At the G0W0@ωB97X-D3(BJ)//ωB97X-D3(BJ) level, gaseous SeH(CF3) (name: hydrido(trifluoromethyl)selenium) shows an EB of occupied level 1 (numbered from the HOMO, degenerate levels grouped) of 10.2 eV, an EB of occupied level 2 (numbered from the HOMO, degenerate levels grouped) of 12.9 eV, an EB of occupied level 3 (numbered from the HOMO, degenerate levels grouped) of 14.3 eV, an EB of occupied level 4 (numbered from the HOMO, degenerate levels grouped) of 15.5 eV, an EB of occupied level 5 (numbered from the HOMO, degenerate levels grouped) of 16.2 eV and an EB of occupied level 6 (numbered from the HOMO, degenerate levels grouped) of 17.2 eV.
According to G0W0@ωB97X-D3(BJ)//ωB97X-D3(BJ), gaseous SbF2 (name: antimony difluoride) (remark: not checked against measurements) has an EB of occupied level 1 (numbered from the HOMO, degenerate levels grouped) of 8.8 eV, an EB of occupied level 2 (numbered from the HOMO, degenerate levels grouped) of 12.7 eV, an EB of occupied level 3 (numbered from the HOMO, degenerate levels grouped) of 13.3 eV, an EB of occupied level 4 (numbered from the HOMO, degenerate levels grouped) of 14.5 eV, an EB of occupied level 5 (numbered from the HOMO, degenerate levels grouped) of 14.9 eV and an EB of occupied level 6 (numbered from the HOMO, degenerate levels grouped) of 15.0 eV.
At the G0W0@ωB97X-D3(BJ)//ωB97X-D3(BJ) level, gaseous MoOCl(NMe2) (name: chloro(dimethylamido)oxomolybdenum) (remark: not checked against measurements; a ground state's spin is unsure) shows an EB of occupied level 1 (numbered from the HOMO, degenerate levels grouped) of 7.9 eV, an EB of occupied level 2 (numbered from the HOMO, degenerate levels grouped) of 8.7 eV, an EB of occupied level 3 (numbered from the HOMO, degenerate levels grouped) of 9.6 eV, an EB of occupied level 4 (numbered from the HOMO, degenerate levels grouped) of 10.2 eV, an EB of occupied level 5 (numbered from the HOMO, degenerate levels grouped) of 11.3 eV and an EB of occupied level 6 (numbered from the HOMO, degenerate levels grouped) of 11.3 eV.
According to G0W0@ωB97X-D3(BJ)//ωB97X-D3(BJ), gaseous BH3(NMe3) (name: trihydrido(trimethylamine)boron) has an EB of occupied level 1 (numbered from the HOMO, degenerate levels grouped) of 10.5 eV, an EB of occupied level 2 (numbered from the HOMO, degenerate levels grouped) of 11.7 eV, an EB of occupied level 3 (numbered from the HOMO, degenerate levels grouped) of 13.9 eV, an EB of occupied level 4 (numbered from the HOMO, degenerate levels grouped) of 14.1 eV, an EB of occupied level 5 (numbered from the HOMO, degenerate levels grouped) of 15.0 eV and an EB of occupied level 6 (numbered from the HOMO, degenerate levels grouped) of 15.1 eV.
At the G0W0@ωB97X-D3(BJ)//ωB97X-D3(BJ) level, gaseous RuH (name: ruthenium monohydride) (remark: not checked against measurements) shows an EB of occupied level 1 (numbered from the HOMO, degenerate levels grouped) of 7.6 eV, an EB of occupied level 2 (numbered from the HOMO, degenerate levels grouped) of 7.9 eV, an EB of occupied level 3 (numbered from the HOMO, degenerate levels grouped) of 9.3 eV, an EB of occupied level 4 (numbered from the HOMO, degenerate levels grouped) of 10.0 eV, an EB of occupied level 5 (numbered from the HOMO, degenerate levels grouped) of 10.3 eV and an EB of occupied level 6 (numbered from the HOMO, degenerate levels grouped) of 11.3 eV.
According to G0W0@ωB97X-D3(BJ)//ωB97X-D3(BJ), gaseous TeI (name: tellurium monoiodide) (remark: not checked against measurements) has an EB of occupied level 1 (numbered from the HOMO, degenerate levels grouped) of 8.1 eV, an EB of occupied level 2 (numbered from the HOMO, degenerate levels grouped) of 8.4 eV, an EB of occupied level 3 (numbered from the HOMO, degenerate levels grouped) of 9.1 eV, an EB of occupied level 4 (numbered from the HOMO, degenerate levels grouped) of 10.4 eV, an EB of occupied level 5 (numbered from the HOMO, degenerate levels grouped) of 10.8 eV and an EB of occupied level 6 (numbered from the HOMO, degenerate levels grouped) of 11.2 eV.
According to G0W0@ωB97X-D3(BJ)//ωB97X-D3(BJ), gaseous TiH4 (name: titanium tetrahydride) (remark: not checked against measurements) has an EB of occupied level 1 (numbered from the HOMO, degenerate levels grouped) of 11.4 eV and an EB of occupied level 2 (numbered from the HOMO, degenerate levels grouped) of 12.4 eV.
According to G0W0@ωB97X-D3(BJ)//ωB97X-D3(BJ), gaseous As(NH2)(NHtBu)2 (name: aminobis(tert-butylamino)arsine) has an EB of occupied level 1 (numbered from the HOMO, degenerate levels grouped) of 7.8 eV, an EB of occupied level 2 (numbered from the HOMO, degenerate levels grouped) of 9.0 eV, an EB of occupied level 3 (numbered from the HOMO, degenerate levels grouped) of 9.9 eV, an EB of occupied level 4 (numbered from the HOMO, degenerate levels grouped) of 10.3 eV, an EB of occupied level 5 (numbered from the HOMO, degenerate levels grouped) of 11.5 eV and an EB of occupied level 6 (numbered from the HOMO, degenerate levels grouped) of 12.0 eV.
According to G0W0@ωB97X-D3(BJ)//ωB97X-D3(BJ), gaseous CoCp(CO)(OH2) (name: aqua(carbonyl)(cyclopentadienyl)cobalt) (remark: not checked against measurements; a ground state's spin is unsure) has an EB of occupied level 1 (numbered from the HOMO, degenerate levels grouped) of 6.8 eV, an EB of occupied level 2 (numbered from the HOMO, degenerate levels grouped) of 7.0 eV, an EB of occupied level 3 (numbered from the HOMO, degenerate levels grouped) of 7.2 eV, an EB of occupied level 4 (numbered from the HOMO, degenerate levels grouped) of 7.4 eV, an EB of occupied level 5 (numbered from the HOMO, degenerate levels grouped) of 7.9 eV and an EB of occupied level 6 (numbered from the HOMO, degenerate levels grouped) of 8.1 eV.
According to G0W0@ωB97X-D3(BJ)//ωB97X-D3(BJ), gaseous PtBr2 (name: platinum dibromide) (remark: not checked against measurements) has an EB of occupied level 1 (numbered from the HOMO, degenerate levels grouped) of 10.2 eV, an EB of occupied level 2 (numbered from the HOMO, degenerate levels grouped) of 10.3 eV, an EB of occupied level 3 (numbered from the HOMO, degenerate levels grouped) of 10.6 eV, an EB of occupied level 4 (numbered from the HOMO, degenerate levels grouped) of 10.6 eV, an EB of occupied level 5 (numbered from the HOMO, degenerate levels grouped) of 10.9 eV and an EB of occupied level 6 (numbered from the HOMO, degenerate levels grouped) of 11.4 eV.
According to G0W0@ωB97X-D3(BJ)//ωB97X-D3(BJ), gaseous Al(NEtMe)2 (name: bis(ethylmethylamido)aluminium) (remark: not checked against measurements) has an EB of occupied level 1 (numbered from the HOMO, degenerate levels grouped) of 7.5 eV, an EB of occupied level 2 (numbered from the HOMO, degenerate levels grouped) of 8.2 eV, an EB of occupied level 3 (numbered from the HOMO, degenerate levels grouped) of 8.7 eV, an EB of occupied level 4 (numbered from the HOMO, degenerate levels grouped) of 11.3 eV, an EB of occupied level 5 (numbered from the HOMO, degenerate levels grouped) of 12.0 eV and an EB of occupied level 6 (numbered from the HOMO, degenerate levels grouped) of 12.4 eV.
At the G0W0@ωB97X-D3(BJ)//ωB97X-D3(BJ) level, gaseous PH2(OtBu) (name: (tert-butoxy)phosphine) shows an EB of occupied level 1 (numbered from the HOMO, degenerate levels grouped) of 9.6 eV, an EB of occupied level 2 (numbered from the HOMO, degenerate levels grouped) of 10.6 eV, an EB of occupied level 3 (numbered from the HOMO, degenerate levels grouped) of 11.5 eV, an EB of occupied level 4 (numbered from the HOMO, degenerate levels grouped) of 12.7 eV, an EB of occupied level 5 (numbered from the HOMO, degenerate levels grouped) of 13.1 eV and an EB of occupied level 6 (numbered from the HOMO, degenerate levels grouped) of 13.4 eV.
At the G0W0@ωB97X-D3(BJ)//ωB97X-D3(BJ) level, gaseous RhOBr2 (name: dibromooxorhodium) (remark: not checked against measurements) shows an EB of occupied level 1 (numbered from the HOMO, degenerate levels grouped) of 10.0 eV, an EB of occupied level 2 (numbered from the HOMO, degenerate levels grouped) of 10.2 eV, an EB of occupied level 3 (numbered from the HOMO, degenerate levels grouped) of 10.3 eV, an EB of occupied level 4 (numbered from the HOMO, degenerate levels grouped) of 10.5 eV, an EB of occupied level 5 (numbered from the HOMO, degenerate levels grouped) of 10.7 eV and an EB of occupied level 6 (numbered from the HOMO, degenerate levels grouped) of 11.0 eV.
According to G0W0@ωB97X-D3(BJ)//ωB97X-D3(BJ), gaseous Nb(NEt2) (name: (diethylamido)niobium) (remark: not checked against measurements) has an EB of occupied level 1 (numbered from the HOMO, degenerate levels grouped) of 6.3 eV, an EB of occupied level 2 (numbered from the HOMO, degenerate levels grouped) of 6.5 eV, an EB of occupied level 3 (numbered from the HOMO, degenerate levels grouped) of 8.5 eV, an EB of occupied level 4 (numbered from the HOMO, degenerate levels grouped) of 10.9 eV, an EB of occupied level 5 (numbered from the HOMO, degenerate levels grouped) of 12.1 eV and an EB of occupied level 6 (numbered from the HOMO, degenerate levels grouped) of 12.6 eV.
At the G0W0@ωB97X-D3(BJ)//ωB97X-D3(BJ) level, gaseous SbMe2Ph (name: dimethyl(phenyl)antimony) shows an EB of occupied level 1 (numbered from the HOMO, degenerate levels grouped) of 8.6 eV.
At the G0W0@ωB97X-D3(BJ)//ωB97X-D3(BJ) level, gaseous PCl2Br (name: bromodichlorophosphine) shows an EB of occupied level 1 (numbered from the HOMO, degenerate levels grouped) of 10.3 eV, an EB of occupied level 2 (numbered from the HOMO, degenerate levels grouped) of 11.2 eV, an EB of occupied level 3 (numbered from the HOMO, degenerate levels grouped) of 12.1 eV, an EB of occupied level 4 (numbered from the HOMO, degenerate levels grouped) of 12.8 eV, an EB of occupied level 5 (numbered from the HOMO, degenerate levels grouped) of 14.2 eV and an EB of occupied level 6 (numbered from the HOMO, degenerate levels grouped) of 14.9 eV.
At the G0W0@ωB97X-D3(BJ)//ωB97X-D3(BJ) level, gaseous GeCl3(acac) (name: (acetylacetonato)trichlorogermane) shows an EB of occupied level 1 (numbered from the HOMO, degenerate levels grouped) of 10.0 eV, an EB of occupied level 2 (numbered from the HOMO, degenerate levels grouped) of 10.7 eV, an EB of occupied level 3 (numbered from the HOMO, degenerate levels grouped) of 11.1 eV, an EB of occupied level 4 (numbered from the HOMO, degenerate levels grouped) of 11.4 eV, an EB of occupied level 5 (numbered from the HOMO, degenerate levels grouped) of 11.6 eV and an EB of occupied level 6 (numbered from the HOMO, degenerate levels grouped) of 11.9 eV.
At the G0W0@ωB97X-D3(BJ)//ωB97X-D3(BJ) level, gaseous IrCp2 (name: bis(cyclopentadienyl)iridium) (remark: not checked against measurements) shows an EB of occupied level 1 (numbered from the HOMO, degenerate levels grouped) of 4.3 eV, an EB of occupied level 2 (numbered from the HOMO, degenerate levels grouped) of 7.3 eV, an EB of occupied level 3 (numbered from the HOMO, degenerate levels grouped) of 7.7 eV, an EB of occupied level 4 (numbered from the HOMO, degenerate levels grouped) of 8.0 eV, an EB of occupied level 5 (numbered from the HOMO, degenerate levels grouped) of 8.2 eV and an EB of occupied level 6 (numbered from the HOMO, degenerate levels grouped) of 8.6 eV.
According to G0W0@ωB97X-D3(BJ)//ωB97X-D3(BJ), gaseous BMe2Et (name: ethyldimethylborane) has an EB of occupied level 1 (numbered from the HOMO, degenerate levels grouped) of 10.7 eV, an EB of occupied level 2 (numbered from the HOMO, degenerate levels grouped) of 11.1 eV, an EB of occupied level 3 (numbered from the HOMO, degenerate levels grouped) of 12.4 eV, an EB of occupied level 4 (numbered from the HOMO, degenerate levels grouped) of 12.9 eV, an EB of occupied level 5 (numbered from the HOMO, degenerate levels grouped) of 13.5 eV and an EB of occupied level 6 (numbered from the HOMO, degenerate levels grouped) of 14.1 eV.
According to G0W0@ωB97X-D3(BJ)//ωB97X-D3(BJ), gaseous Mo(cod)(CO)2 (name: dicarbonyl(1,5-cyclooctadiene)molybdenum) (remark: not checked against measurements) has an EB of occupied level 1 (numbered from the HOMO, degenerate levels grouped) of 6.5 eV, an EB of occupied level 2 (numbered from the HOMO, degenerate levels grouped) of 7.5 eV, an EB of occupied level 3 (numbered from the HOMO, degenerate levels grouped) of 7.7 eV, an EB of occupied level 4 (numbered from the HOMO, degenerate levels grouped) of 9.5 eV, an EB of occupied level 5 (numbered from the HOMO, degenerate levels grouped) of 9.8 eV and an EB of occupied level 6 (numbered from the HOMO, degenerate levels grouped) of 11.4 eV.
At the G0W0@ωB97X-D3(BJ)//ωB97X-D3(BJ) level, gaseous Se(SiH3) (name: (silyl)selenium) (remark: not checked against measurements) shows an EB of occupied level 1 (numbered from the HOMO, degenerate levels grouped) of 9.3 eV, an EB of occupied level 2 (numbered from the HOMO, degenerate levels grouped) of 9.7 eV, an EB of occupied level 3 (numbered from the HOMO, degenerate levels grouped) of 10.7 eV, an EB of occupied level 4 (numbered from the HOMO, degenerate levels grouped) of 11.4 eV, an EB of occupied level 5 (numbered from the HOMO, degenerate levels grouped) of 11.8 eV and an EB of occupied level 6 (numbered from the HOMO, degenerate levels grouped) of 13.1 eV.
At the G0W0@ωB97X-D3(BJ)//ωB97X-D3(BJ) level, gaseous CuCl(SMe2) (name: chloro(dimethyl sulfide)copper) (remark: not checked against measurements) shows an EB of occupied level 1 (numbered from the HOMO, degenerate levels grouped) of 9.0 eV, an EB of occupied level 2 (numbered from the HOMO, degenerate levels grouped) of 9.1 eV, an EB of occupied level 3 (numbered from the HOMO, degenerate levels grouped) of 9.9 eV, an EB of occupied level 4 (numbered from the HOMO, degenerate levels grouped) of 10.5 eV, an EB of occupied level 5 (numbered from the HOMO, degenerate levels grouped) of 10.5 eV and an EB of occupied level 6 (numbered from the HOMO, degenerate levels grouped) of 10.7 eV.
According to G0W0@ωB97X-D3(BJ)//ωB97X-D3(BJ), gaseous PbS2 (name: lead disulfide) has an EB of occupied level 1 (numbered from the HOMO, degenerate levels grouped) of 9.5 eV.
According to G0W0@ωB97X-D3(BJ)//ωB97X-D3(BJ), gaseous BMe2(CH2SiMe3) (name: dimethyl(trimethylsilylmethyl)borane) has an EB of occupied level 1 (numbered from the HOMO, degenerate levels grouped) of 10.2 eV, an EB of occupied level 2 (numbered from the HOMO, degenerate levels grouped) of 10.8 eV, an EB of occupied level 3 (numbered from the HOMO, degenerate levels grouped) of 11.0 eV, an EB of occupied level 4 (numbered from the HOMO, degenerate levels grouped) of 11.6 eV, an EB of occupied level 5 (numbered from the HOMO, degenerate levels grouped) of 13.2 eV and an EB of occupied level 6 (numbered from the HOMO, degenerate levels grouped) of 13.6 eV.